r²SCAN predicts that Ru3Pt (Pm-3m) has a mean density of states in a window of roughly ±0.2 eV centred on E$_F$ of 0.943 states/eV per atom and a mean carrier speed at the Fermi energy of 6.405 10⁵ m/s.
AM05 gives Au1 Pt3 (Pm$\bar{3}$m, cubic) a mean density of states in a window of roughly ±0.2 eV centred on E$_F$ of 1.013 states/eV per atom, a mean carrier speed at the Fermi energy of 4.138 10⁵ m/s, an arithmetic mean of the Voigt and Reuss shear moduli of 62.71 GPa, a VRH Young's modulus of 173.5 GPa, a second-order elastic constant C$_{11}$ of 295.3 GPa and a second-order elastic constant C$_{12}$ of 225.4 GPa.